First-principles data

[binary-encounter-Bethe (BEB) theory on Hartree-Fock orbitals with an ωB97M-V threshold] gaseous RuEt(CO)2, name: dicarbonyl(ethyl)ruthenium (remark: not checked against measurements; Hartree-Fock's electronic state may differ from DFT's): total electron-impact ionization cross section at 70 eV = 15.7 Å², total electron-impact ionization cross section at 100 eV = 15.7 Å², total electron-impact ionization cross section at 200 eV = 13.0 Å², total electron-impact ionization cross section at 500 eV = 7.94 Å², total electron-impact ionization cross section at 1000 eV = 4.89 Å²